Q: What does SCAN+rVV10 give for trigonal BaSrNiF$_6$ (P3m1)?
A: The highest spin magnetic moment among all atomic sites is 1.746 μB.

Task: estimate the HSE06 result for the (1 0 0) tetragonal Pd$_4$Ni$_5$ surface (I4/mmm) (film 7.8 angstroms in thickness).
Answer: net magnetic moment μ 0.68 Bohr magnetons per atom

Q: What does PET-OMat-S+D3(BJ) (machine-learned potential) give for zinc-site magnesium (site 1 of 3) in monoclinic Hg$_2$Zn$_3$Se$_3$Te$_2$ (Cm) (1 out of 9)?
A: The substitution energy is -0.80 eV.

Task: estimate the r2SCAN+rVV10 result for the (11$\bar{2}$0) rhombohedral Ag$_6$Cu surface (R$\bar{3}$) (film 3.7 angstroms in thickness).
Answer: γ$_{surf}$ 1.37 J m⁻²

Task: estimate the MACE-MPA-0 (machine-learned potential) result for a neutral iron-on-cobalt antisite in tetragonal Ti$_2$FeCoSb$_2$ (I$\bar{4}$2d) (relative to the pure elements, supercell of 24 atoms).
Answer: formation energy E$_f$ 0.80 eV

Q: What does PBEsol give for the (1 1 0) orthorhombic CrAl surface (Imma) (film 8.6 angstroms in thickness) (remark: doubtful)?
A: The γ$_{surf}$ is 2.53 J m⁻².

Task: estimate the r2SCAN result for the (0 0 1) monoclinic PdPtAs$_4$ surface (P2$_1$/c) (film 6.0 angstroms in thickness).
Answer: computed direct band gap 0.469 eV

As measured, undoped AgInS2 (chalcopyrite, I-42d) has a band gap of 1.9 eV (298 K, low-temperature form).
Task: estimate the r2SCAN result for indium-site palladium in chalcopyrite AgInS$_2$ (I$\bar{4}$2d) (1 out of 10).
Answer: computed widest DOS gap near the Fermi level E$_F$ 0.460 eV and computed highest occupied to lowest unoccupied eigenvalue gap 0.000 eV

Q: What does MACE-MPA-0 (machine-learned potential) give for platinum-site iron (site 5 of 7) in monoclinic Pt$_7$Ag$_5$ (Cm) (1 out of 21)?
A: The substitution energy is -0.21 eV.

Q: What does r2SCAN+SOC give for Ba6Ga5N (R-3c) (remark: doubtful: it includes the strain energy of another functional's geometry)?
A: The enthalpy of formation is -0.58 eV atom⁻¹.

Q: What does PET-OMat-S (machine-learned potential) give for tetragonal TiPdNiAu (I$\bar{4}$m2)?
A: The cell volume per atom is 14.7 Å³/atom.

Task: estimate the LDA result for a slab model of the (11$\bar{2}$0) surface of Ag$_3$Al (roughly 9 Å in thickness, outermost Ag sites occupied by Au).
Answer: workfunction 4.77 eV